gas-phase ion-pair formation e⁻ + InMeF2 → InF2⁻ + CH3⁺ + e⁻; ωB97M-V//ωB97X-D3(BJ) (remark: not checked against measurements); thermochemical threshold Eth(0 K) 9.32 eV
gas-phase ion-pair formation e⁻ + 1-C4H8 → CH2CHCH2CH2⁺ (rearranged) + H⁻ + e⁻, parent molecule: 1-butene; CCSD(T)//ωB97X-D3(BJ) (remark: not checked against measurements); thermochemical threshold Eth(0 K) 10.30 eV
reaction RuHF₂(g) + e⁻ → RuHF⁻(g) + F(g); CCSD(T)//ωB97X-D3(BJ) (remark: not checked against measurements); thermochemical threshold Eth(0 K) 2.88 eV
e + NiBr₂ → Br + NiBr+ + 2e (dissociative ionization, gas phase); B2GP-PLYP-D3(BJ)//ωB97X-D3(BJ) (remark: not checked against measurements; a ground state's spin is unsure); thermochemical threshold Eth(0 K) 12.19 eV
gas-phase ion-pair formation e⁻ + GaMeF → GaMe⁺ + F⁻ + e⁻; ωB97M-V//ωB97X-D3(BJ) (remark: not checked against measurements); thermochemical threshold Eth(0 K) 8.45 eV
gas-phase dissociative ionization e⁻ + CoCp(CO)(PH3) → Co(CO)(PH3) + Cp⁺ + 2 e⁻; ωB97M-V//ωB97X-D3(BJ) (remark: not checked against measurements); thermochemical threshold Eth(0 K) 11.55 eV
gas-phase ion-pair formation e⁻ + BMe2(NHMe) → BMe2⁺ + NHMe⁻ + e⁻; r2SCAN-D4//ωB97X-D3(BJ) (remark: not checked against measurements); thermochemical threshold Eth(0 K) 11.07 eV
gas-phase dissociative electron attachment e⁻ + GaMe2(NH2) → GaMe(NH2)⁻ + CH3; ωB97M-V//ωB97X-D3(BJ) (remark: not checked against measurements); thermochemical threshold Eth(0 K) 2.12 eV
gas-phase dissociative electron attachment e⁻ + Rh(EtCp)(cod) → Rh(EtCp)⁻ + cod, cod: 1,5-cyclooctadiene; B2GP-PLYP-D3(BJ)//ωB97X-D3(BJ) (remark: not checked against measurements); thermochemical threshold Eth(0 K) 3.66 eV
the gas-phase dissociative ionization e⁻ + CH2ClI → CH2Cl⁺ + I + 2 e⁻; r2SCAN-D4//ωB97X-D3(BJ); thermochemical threshold Eth(0 K) 10.87 eV
e + CFCl₂Br → F + CCl₂Br+ + 2e (dissociative ionization, gas phase); ωB97M-V//ωB97X-D3(BJ); thermochemical threshold Eth(0 K) 12.43 eV
NCO⁺ + TeH + 2e⁻ fragmentation channel of gas-phase TeH(NCO) under electron impact; PBE0-D3(BJ)//ωB97X-D3(BJ) (remark: not checked against measurements); thermochemical threshold Eth(0 K) 14.15 eV